DFT results

* Zr5Al2C3 (R-3m, rhombohedral), substitutional Ta on the Zr site (site 1 of 3), x_Ta = 20%: DFT (PBEsol) a 3.266 angstrom, c lattice constant 50.77 angstrom, average distance from the dopant site to its 6 nearest neighbors 2.267 angstrom, ΔV/V (per-atom volumes) -3.368 %
* SnCuO2 (P4mm, tetragonal): rVV10 a 3.864 angstrom, c lattice constant 4.331 angstrom
* WMoSe2Te2 (P-6m2, hexagonal), substitutional S on the Se site, on 1 of 8 sublattice sites: rev-vdW-DF2 a 3.409 angstrom, c lattice constant 13.52 angstrom, average distance from the dopant site to its 3 nearest neighbors 2.442 angstrom, ΔV/V (per-atom volumes) -0.776 %
* MnFePtNi (Pmm2, orthorhombic), substitutional Co on the Pt site, on 1 of 8 sublattice sites: DFT (PBE) (remark: doubtful) a 2.712 angstrom, b-axis lattice constant 3.571 angstrom, c lattice constant 5.375 angstrom, average distance from the dopant site to its 12 nearest neighbors 2.608 angstrom, ΔV/V (per-atom volumes) -1.402 %